Calculated properties

Crystal; Method; Remark; Constant-volume specific heat (harmonic approximation, 100 K) [J/g·K]; Constant-volume specific heat (harmonic approximation, 150 K) [J/g·K]; Constant-volume specific heat (harmonic approximation, 200 K) [J/g·K]; Constant-volume specific heat (harmonic approximation, 250 K) [J/g·K]; Constant-volume specific heat (harmonic approximation, 300 K) [J/g·K]; Constant-volume specific heat (harmonic approximation, 400 K) [J/g·K]
silicon-carbon glass (49 at.% Si and 51 at.% C, density 2.469 g/cm³); r2SCAN+rVV10; "a learned potential made the glass; the glass is under strong stress"; 0.178; 0.360; 0.528; 0.668; 0.780; 0.934
Te0.72Ge0.17Sb0.11 glass; r2SCAN+rVV10; a learned potential made the glass; 0.174; 0.193; 0.201; 0.205; 0.207; 0.209